DFT results

* As2 In3 N1 (P3m1, #156), under uniaxial strain of +3% in the [0001] direction: optB88-vdW N(E) within ~0.2 eV of E$_F$ 0.154 states/eV per atom
* Mo2 Si4 Ta1 Ti1 (Pmm2, #25), under uniaxial strain of -1.5% in the [010] direction: r²SCAN N(E) within ~0.2 eV of E$_F$ 0.459 states/eV per atom, strain energy 2.831 meV per atom, applied uniaxial stress (σ > 0 for tension) -3.499 GPa
* Hf1 Ru2 Zr1 (Fm$\bar{3}$m, #225): PBEsol N(E) within ~0.2 eV of E$_F$ 0.230 states/eV per atom, mean carrier speed at the Fermi energy 4.575 10⁵ m/s, orientationally averaged unscreened plasma frequency 4.367 eV, directionally averaged resistivity–mean free path product 19.63 10⁻¹⁶ Ω m²
* W3Ge (P4/mmm), on the lattice of V3Ge: LDA N(E) within ~0.2 eV of E$_F$ 0.659 states/eV per atom, mean carrier speed at the Fermi energy 5.395 10⁵ m/s
* Cu5 In1 Te1 (P4/mmm, #123), keeping the Ni$_5$InTe lattice: PBEsol N(E) within ~0.2 eV of E$_F$ 0.261 states/eV per atom
* Au1 Ni2 W1 (P4/mmm, #123): LDA N(E) within ~0.2 eV of E$_F$ 0.580 states/eV per atom, mean carrier speed at the Fermi energy 4.457 10⁵ m/s
* La1 Si1 (Pnma, #62), keeping the ZrSi lattice: r2SCAN+rVV10 N(E) within ~0.2 eV of E$_F$ 0.658 states/eV per atom
* Ba1 La1 Si2 Zn2 (P$\bar{3}$m1, #164), biaxially strained by +2% in the (0001) plane: HSE06 N(E) within ~0.2 eV of E$_F$ 0.490 states/eV per atom, strain energy 9.054 meV per atom, mean in-plane normal stress in the tension-positive convention 2.708 GPa